Calculated properties

Q: What does rev-vdW-DF2 give for substitutional O on one Se site with an adjacent Se vacancy on the opposite side of free-standing monolayer 2H-MoSe$_{2}$?
A: The favoured charge state q for E$_{F}$ in the middle of the gap is 0.00 e.

Q: What does dielectric-dependent range-separated hybrid r2SCAN give for substitutional point defect Y_N in an unsupported h-BN monolayer?
A: The favoured charge state q for E$_{F}$ in the middle of the gap is 0.00 e, the highest stable charge state is 2 e and the minimum stable charge state is -1 e.

Task: estimate the HSE result for Ti_Te point defect in suspended monolayer 2H-MoTe$_{2}$.
Answer: favoured charge state q for E$_{F}$ in the middle of the gap 0.00 e, highest stable charge state 1 e and minimum stable charge state -1 e

Q: What does dielectric-dependent range-separated hybrid r2SCAN give for a vacancy on an inner site of N in free-standing monolayer WSi2N4 (remark: a charge is only barely stable)?
A: The favoured charge state q for E$_{F}$ in the middle of the gap is 0.00 e, the highest stable charge state is 1 e and the minimum stable charge state is -2 e.

Task: estimate the HSE result for a nearest-neighbor N_S–N_S pair on opposite sides of a free-standing 2H-MoS$_{2}$ monolayer (remark: a charge is only barely stable).
Answer: favoured charge state q for E$_{F}$ in the middle of the gap 0.00 e, highest stable charge state 0.00 e and minimum stable charge state -2 e

Q: What does r2SCAN+rVV10 give for a vacancy of P beside a vacancy of P across the layer in free-standing monolayer phosphorene?
A: The favoured charge state q for E$_{F}$ in the middle of the gap is 0.00 e.

Task: estimate the HSE result for Cl_S point defect in suspended monolayer 1T-HfS$_{2}$.
Answer: favoured charge state q for E$_{F}$ in the middle of the gap 1 e, highest stable charge state 1 e and minimum stable charge state 0.00 e

Task: estimate the rev-vdW-DF2 result for an intralayer S interstitial in free-standing monolayer Janus 2H-WSSe.
Answer: favoured charge state q for E$_{F}$ in the middle of the gap 0.00 e

Q: What does dielectric-dependent range-separated hybrid r2SCAN give for K adatom on free-standing monolayer 2H-WSe$_{2}$?
A: The favoured charge state q for E$_{F}$ in the middle of the gap is 1 e, the highest stable charge state is 1 e and the minimum stable charge state is 0.00 e.

Q: What does dielectric-dependent range-separated hybrid r2SCAN give for Be_Sn point defect in suspended monolayer 1T-SnS$_{2}$?
A: The favoured charge state q for E$_{F}$ in the middle of the gap is 0.00 e, the highest stable charge state is 2 e and the minimum stable charge state is -2 e.

Task: estimate the r2SCAN+rVV10 result for free-standing ML InSe containing a same-plane V_SeV_Se divacancy.
Answer: favoured charge state q for E$_{F}$ in the middle of the gap 0.00 e

Q: What does dielectric-dependent range-separated hybrid r2SCAN give for Nb_Zr point defect in suspended monolayer 1T-ZrS$_{2}$?
A: The favoured charge state q for E$_{F}$ in the middle of the gap is 1 e, the highest stable charge state is 1 e and the minimum stable charge state is -2 e.

Q: What does HSE give for Fe on W's site beside a vacancy of S in free-standing monolayer 2H-WS2?
A: The favoured charge state q for E$_{F}$ in the middle of the gap is 0.00 e, the highest stable charge state is 1 e and the minimum stable charge state is -1 e.

Task: estimate the r2SCAN+rVV10 result for Ru_Pt point defect in suspended monolayer 1T-PtSe$_{2}$.
Answer: favoured charge state q for E$_{F}$ in the middle of the gap 0.00 e

Task: estimate the rev-vdW-DF2 result for a vacancy of As in free-standing monolayer arsenene (buckled honeycomb).
Answer: favoured charge state q for E$_{F}$ in the middle of the gap 0.00 e